We ran vdW-DF2 on Ti4Al (I4/mmm) and found that its DOS within ~0.2 eV of E_F is 1.351 states/eV per atom.
When Co2AgSn4 (R-3m) is calculated with DFT (LDA), the DOS within ~0.2 eV of E_F is 0.504 states/eV per atom.